Crystal & Functional & Remark & Result \\
\hline
non-crystalline In0.47Hf0.27Sn0.19W0.07Ox & r2SCAN+rVV10 & a learned potential made the glass; this method failed its lab check; its conductivities tend to be low & Allen-Feldman thermal conductivity (100 K) 0.412 W/(m K); Allen-Feldman thermal conductivity (150 K) 0.547 W/(m K); Allen-Feldman thermal conductivity (200 K) 0.644 W/(m K); Allen-Feldman thermal conductivity (250 K) 0.713 W/(m K); Allen-Feldman thermal conductivity (400 K) 0.822 W/(m K); Allen-Feldman thermal conductivity (500 K) 0.855 W/(m K) \\
non-crystalline Hf0.48Y0.25La0.18Al0.09Ox & r2SCAN+rVV10 & a learned potential made the glass; this method failed its lab check; its conductivities tend to be low & Allen-Feldman thermal conductivity (600 K) 0.922 W/(m K) \\
non-crystalline In0.38Al0.23Si0.2Sn0.19Ox & r2SCAN+rVV10 & a learned potential made the glass; this method failed its lab check; its conductivities tend to be low & Allen-Feldman thermal conductivity (600 K) 0.847 W/(m K) \\
non-crystalline silicon germanium oxide (Ge/(Si+Ge) = 0.15) & r2SCAN+rVV10 & a learned potential made the glass; the cells have voids; this method failed its lab check; its conductivities tend to be low & Allen-Feldman thermal conductivity (600 K) 1.01 W/(m K) \\
non-crystalline Ti0.3Nb0.26Ta0.24Hf0.2Ox & r2SCAN+rVV10 & a learned potential made the glass; this method failed its lab check; its conductivities tend to be low & Allen-Feldman thermal conductivity (600 K) 0.943 W/(m K) \\
amorphous Sb56Ge8S36 & r2SCAN+rVV10 & a learned potential made the glass; this method failed its lab check; its conductivities tend to be low & Allen-Feldman thermal conductivity (600 K) 0.166 W/(m K) \\
non-crystalline TiAlOx (Ti:Al = 79:21) & r2SCAN+rVV10 & a learned potential made the glass; this method failed its lab check; its conductivities tend to be low & Allen-Feldman thermal conductivity (600 K) 1.51 W/(m K) \\
non-crystalline Ge–Se–S (26 at.% Ge, 52 at.% Se and 22 at.% S) & r2SCAN+rVV10 & a learned potential made the glass; this method failed its lab check; its conductivities tend to be low & Allen-Feldman thermal conductivity (600 K) 0.142 W/(m K) \\
amorphous Si60La24Al16 oxynitride with 59% N & r2SCAN+rVV10 & a learned potential made the glass; this method failed its lab check; its conductivities tend to be low & Allen-Feldman thermal conductivity (600 K) 1.02 W/(m K) \\
amorphous Si36N34H30 at 2.530 g/cm³ & r2SCAN+rVV10 & a learned potential made the glass; this method failed its lab check; its conductivities tend to be low & Allen-Feldman thermal conductivity (100 K) 0.388 W/(m K); Allen-Feldman thermal conductivity (150 K) 0.588 W/(m K); Allen-Feldman thermal conductivity (200 K) 0.740 W/(m K); Allen-Feldman thermal conductivity (250 K) 0.858 W/(m K); Allen-Feldman thermal conductivity (400 K) 1.08 W/(m K); Allen-Feldman thermal conductivity (500 K) 1.16 W/(m K) \\
amorphous Si66Al34 oxynitride with 60% N & r2SCAN+rVV10 & a learned potential made the glass; this method failed its lab check; its conductivities tend to be low & Allen-Feldman thermal conductivity (600 K) 1.65 W/(m K) \\
amorphous Y36Zr35La29 oxide & r2SCAN+rVV10 & a learned potential made the glass; this method failed its lab check; its conductivities tend to be low & Allen-Feldman thermal conductivity (100 K) 0.449 W/(m K); Allen-Feldman thermal conductivity (150 K) 0.615 W/(m K); Allen-Feldman thermal conductivity (200 K) 0.727 W/(m K); Allen-Feldman thermal conductivity (250 K) 0.802 W/(m K); Allen-Feldman thermal conductivity (400 K) 0.913 W/(m K); Allen-Feldman thermal conductivity (500 K) 0.944 W/(m K) \\
non-crystalline TaHfSiOx (Ta:Hf:Si = 78:17:5) & r2SCAN+rVV10 & a learned potential made the glass; this method failed its lab check; its conductivities tend to be low & Allen-Feldman thermal conductivity (600 K) 0.828 W/(m K) \\
non-crystalline Ti0.48La0.32Nb0.2Ox & r2SCAN+rVV10 & a learned potential made the glass; this method failed its lab check; its conductivities tend to be low & Allen-Feldman thermal conductivity (600 K) 0.984 W/(m K) \\
non-crystalline Si0.661N0.339:H (38 at.% H, density 2.170 g/cm³) & r2SCAN+rVV10 & a learned potential made the glass; this method failed its lab check; its conductivities tend to be low & Allen-Feldman thermal conductivity (600 K) 0.762 W/(m K) \\
non-crystalline Ge–Te–Se (44 at.% Ge, 21 at.% Te and 35 at.% Se) & r2SCAN+rVV10 & a learned potential made the glass; this method failed its lab check; its conductivities tend to be low & Allen-Feldman thermal conductivity (100 K) 0.154 W/(m K); Allen-Feldman thermal conductivity (150 K) 0.163 W/(m K); Allen-Feldman thermal conductivity (200 K) 0.166 W/(m K); Allen-Feldman thermal conductivity (250 K) 0.168 W/(m K); Allen-Feldman thermal conductivity (400 K) 0.170 W/(m K); Allen-Feldman thermal conductivity (500 K) 0.171 W/(m K) \\